First-principles data

Crystal & Symmetry & Method & Modulus of rigidity (G) [GPa] & Modulus of elasticity in tension [GPa] & observed \\
\hline
KTa2W2N5 & P-6m2 & DFT-r2SCAN & 167 & 413 & - \\
TiTaV$_2$O$_9$I & P4/n, #85 & r2SCAN+rVV10 & 24 & 61 & - \\
ThZrBe$_2$Si$_2$ & P$\bar{3}$m1, #164 & DFT-r2SCAN & 105 & 247 & - \\
LaAgSe & P6$_3$/mmc, #194 & DFT-r2SCAN & 28 & 72 & - \\
BaZr12C9O6 & C2/m & DFT-r2SCAN & 83 & 208 & - \\
ordered Mg$_{0.75}$Hg$_{0.25}$BeF$_4$ & P$\bar{4}$, #81 & DFT-r2SCAN & 29 & 78 & - \\
BaBe$_3$O$_4$ & P6$_3$22, #182 & DFT-r2SCAN & 81 & 205 & - \\
monoclinic MoO2 & P21/c & DFT-r2SCAN & 133 & 345 & - \\
ScZr5Ru8Bi2 & P4/mmm & r2SCAN+rVV10 & 73 & 195 & - \\
SrCa$_2$Te$_2$I$_2$ & R$\bar{3}$m, #166 & DFT-r2SCAN & 9 & 22 & - \\
NbReB$_2$ & Amm2, #38 & DFT-r2SCAN & 180 & 454 & - \\
zinc-blende indium phosphide & F$\bar{4}$3m, #216 & r2SCAN+rVV10 & 34 & 88 & shear modulus 33 GPa, Young's modulus 92 GPa (zincblende, single crystal, 300 K, any direction within (111) plane, derived from measured elastic constants, ultrasound velocity) \\
HfTa$_2$Ir$_2$CuInSn$_2$ & Imm2, #44 & DFT-r2SCAN & 77 & 199 & - \\
Ca$_2$As$_2$O$_5$ & Pnma, #62 & DFT-r2SCAN & 35 & 89 & - \\
TiHg & P4/nmm, #129 & DFT-r2SCAN & 38 & 101 & - \\
Tb$_3$Cu$_3$AlSi$_2$ & Cmc2$_1$, #36 & DFT-r2SCAN & 57 & 142 & - \\
MnFeAl$_2$ & I4/mmm, #139 & DFT-r2SCAN & 69 & 174 & - \\
NaNbTe2 & P-6m2, #187 & r2SCAN+rVV10 & 28 & 71 & - \\
CuGaAlO$_4$ & P4$_1$22, #91 & r2SCAN+U & 74.2 & 199 & - \\
Y$_2$GaTe & Cmcm, #63 & r2SCAN+rVV10 & 44 & 109 & - \\
Pt$_7$Te & I4/mmm, #139 & r2SCAN+rVV10 & 47 & 123 & - \\
TcSn$_7$InAg$_{15}$Se$_8$S$_{16}$ & P1 & DFT-r2SCAN & 12 & 32 & - \\
V2WCo3GaGe2 & Imm2 & DFT-r2SCAN & 101 & 260 & - \\
NaTi$_9$S$_{16}$ & P$\bar{3}$m1, #164 & DFT-r2SCAN & 26 & 64 & - \\
CoIr$_2$ & P6$_3$/mmc, #194 & DFT (LDA) & 210 & 525 & - \\
Sc$_3$TiAs$_4$ & R$\bar{3}$m, #166 & DFT-r2SCAN & 65 & 160 & - \\
magnesium pyroarsenate (Mg$_2$As$_2$O$_7$) & C2, #5 & DFT-r2SCAN & 54 & 141 & - \\
BGO (bismuth germanate) & - & DFT-PBEsol & 43 & 103 & - \\
CH & P$\bar{3}$m1, #164 & r2SCAN+D4 & 69 & 162 & - \\
CsY4SnS4 & R-3m & DFT-r2SCAN & 26 & 67 & - \\
RbKHf$_4$Sb$_4$ON & P2/m, #10 & DFT-r2SCAN & 22 & 58 & - \\
MoRu$_7$ & P$\bar{6}$m2, #187 & DFT-r2SCAN & 196 & 490 & - \\